Calculated properties

the (103̄) ordered NiSn₀.₇₅Si₀.₂₅ surface (P2₁/m) (nonmagnetic calculation) was studied in r²SCAN (remark: perhaps lowered by a distortion), where its surface formation energy equals 1.0 J/m2. Within r2SCAN+rVV10, CsBi₄Se₇ (C2/m) is found to have a bulk modulus B of 23 GPa. ScAl₇V₂₄O₇₂ (P1̄) was studied in r²SCAN, where its magnetic moment equals 0.0 Bohr magnetons per atom. Within r²SCAN, F at an interstitial site in AlRuO₄ (P2₁/c) (remark: with one O atom pushed out of its site, with the framework broken) is found to have an interstitial fluorine binding energy of -0.80 eV. Mg3TeO6 (R-3) was studied in r2SCAN+rVV10, without spin-orbit coupling, averaged at 300 K, over all directions, where its average hole effective mass equals 6.41 m_e. Within the study of a defect (r2SCAN+rVV10, against HSE06's band edges), a Mg-for-As substitution in Ge₂As₂Se₅ (P3̄m1) is found to have a defect formation energy at mid-gap under the most favorable growth conditions of -0.43 eV and a ΔH_f of the defect at E_F = E_VBM + E_g/2 on its energetically preferred site, in its most favorable growth limit of -0.43 eV. the (0001) NZP-type calcium zirconium phosphate surface was studied in r2SCAN+rVV10, where its electron affinity E_ea calculated with a semilocal XC functional equals 2.68 eV and its semilocal ionisation potential IP = E_vac − E_V equals 7.78 eV. Within the study of doping limits (r2SCAN, against HSE06's band edges), SrGeSe2 (Pmc21) is found to have an n-type doping limit below the conduction band minimum of -0.07 eV, an E_F − E_V at the p-type doping limit of -0.03 eV and a lower of the n-type and p-type doping limits of -0.07 eV.